Crystal & Space group & Case & Functional & Remark & ΔE_sub [eV] \\
\hline
Fr2ZnF4 & I4/mmm & Cl substituting for F (next to 1 Zn), 1 in 20 & HSE06 hybrid DFT & doubtful: it includes the strain energy of another functional's geometry & 2.00 \\
BaSrMnO4 & I4mm & Pb substituting for Sr, 1 in 4 & r²SCAN+rVV10 & doubtful: it includes the strain energy of another functional's geometry & 4.19 \\
Ba2PtCuSb2 & P-6m2 & Sn substituting for Sb (next to 3 Pt), 1 in 8 & DFT (PBEsol) & - & 0.69 \\
NaLaFeWO6 & P21 & Lu substituting for La, 1 in 4 & optB88-vdW & doubtful: it includes the strain energy of another functional's geometry & 0.67 \\
stannite Cu₂ZnGeSe₄ & I4̄2m, no. 121 & Al-for-Ge substitution (Al_Ge), 1 in 4 & DFT (PBEsol) & - & -1.39 \\
monoclinic Cu₂Cr₃TaS₈ & P2/m, no. 10 & Co-for-Cu substitution (Co_Cu), 1 in 4 & r2SCAN meta-GGA & not the ground state & -0.10 \\
Hf2Nb2In & I4/mmm & Mg substituting for In, 1 in 5 & HSE06 hybrid DFT & - & 0.69 \\
Ti10Si7 & P-31m & As substituting for Si (12-fold site), 1 in 14 & DFT-LDA & doubtful: it includes the strain energy of another functional's geometry & -0.63 \\
trigonal In₄Al₂P₃As₃ & P3m1, no. 156 & Fe-for-Al substitution (Fe_Al) (site 1 of 2), 1 in 8 & MACE-MPA-0 (machine-learned potential) & - & 1.97 \\
tetragonal Cs₂TaClBr₅ & I4mm, no. 107 & I-for-Cl substitution (I_Cl), 1 in 4 & DFT (PBEsol) & - & 0.91 \\
trigonal Sc₂C & P3̄m1, no. 164 & Ca-for-Sc substitution (Ca_Sc), 1 in 18 & DFT (PBEsol) & - & 1.32 \\
orthorhombic MgScCrS₄ & Imma, no. 74 & Hf-for-Sc substitution (Hf_Sc), 1 in 4 & DFT (PBEsol) & - & 0.98 \\
WMn4Al & F-43m & Re substituting for Mn, 1 in 16 & r2SCAN meta-GGA & doubtful: it includes the strain energy of another functional's geometry & -0.09 \\
B20 RuGe & P213 & Ti substituting for Ru, 1 in 16 & r²SCAN+rVV10 & - & -0.70 \\
red lead (Pb₃O₄) & - & Cr-for-Pb substitution (Cr_Pb) (6-fold site), 1 in 12 & DFT (PBEsol) & - & -2.44 \\
tetragonal ScPd₂Cu & P4/mmm, no. 123 & Zn-for-Cu substitution (Zn_Cu), 1 in 8 & HSE06 hybrid DFT & - & 0.18 \\